* Rh(hfac)(CO)2 adsorbed on Rh(111) precovered with 15.9 Zn per nm², 1.57 nm² cell, hfac: hexafluoroacetylacetonate: rev-vdW-DF2 maximum C-C bond length within the adsorbate 1.52 Å, maximum C-F bond length within the adsorbate 1.37 Å